{"compound": "wurtzite gallium mononitride", "system": "Fe replacing Ga next to Zn replacing Ga (FeGa–ZnGa)", "method": "DFT-HSE06", "remark": "shallow levels aren't counted", "highest stable charge state q_max [e]": 0, "minimum stable defect charge q [e]": -1}
{"compound": "4H-carborundum", "system": "Ge replacing Si next to a Si vacancy defect (GeSi–VSi)", "method": "DFT-HSE06", "remark": "Ge_Si–v_Si(0) can rearrange into a lower defect; Ge_Si–v_Si can rearrange into a lower defect; shallow levels aren't counted", "highest stable charge state q_max [e]": 0}
{"compound": "monoclinic hafnium(IV) oxide", "space_group": "P21/c", "system": "Sr replacing Hf next to Sr replacing Hf (SrHf–SrHf)", "method": "DFT-HSE06", "remark": "the host may rearrange around Sr_Hf–Sr_Hf(+1); a lower state of Sr_Hf–Sr_Hf(+1) may be missing; shallow levels aren't counted", "highest stable charge state q_max [e]": 1}
{"compound": "baddeleyite (zirconium(IV) oxide)", "system": "Ga replacing Zr next to Si replacing Zr (GaZr–SiZr)", "method": "DFT-HSE06", "remark": "the host may rearrange around Ga_Zr–Si_Zr(+2); shallow levels aren't counted", "highest stable charge state q_max [e]": 2}
{"compound": "diamond cubic Si", "space_group": "Fd-3m", "system": "P on Si's site next to a vacancy of Si", "method": "DFT-HSE06", "remark": "shallow levels aren't counted", "highest stable charge state q_max [e]": 1, "minimum stable defect charge q [e]": -1}